the reaction Ru(EtCp)(dmpd)* → Ru(EtCp)* + dmpd* on Ru(0001) precovered with 0.6 (EtCp) per nm² (1.59 nm² cell, dmpd: 2,4-dimethylpentadienyl) was studied in RPBE//rev-vdW-DF2 (remark: any barrier to entering the layer is left out; only an estimate, as no saddle converged), where its apparent activation barrier, referenced to the gas-phase reactant equals 1.90 eV.

Within optB88-vdW//rev-vdW-DF2, MoF₆(a) → MoF₅(a) + F(a) on the Mo(110) surface with a preadsorbed boron density of 23.2 atoms/nm² (supercell area of 1.12 nm²) (remark: the same calculation in rev-vdW-DF2 missed its lab check on clean surfaces' barriers; only an estimate, as no saddle converged) is found to have an apparent activation barrier, referenced to the gas-phase reactant of -0.79 eV.

Within optB88-vdW//rev-vdW-DF2, the dissociation of adsorbed O₂ into 2 O adatoms on Rh(111) at a Cp coverage of 1.9 nm⁻² (supercell area of 1.57 nm²) (remark: the same calculation in rev-vdW-DF2 missed its lab check on clean surfaces' barriers; any barrier to entering the layer is left out) is found to have an apparent activation barrier, referenced to the gas-phase reactant of -1.93 eV.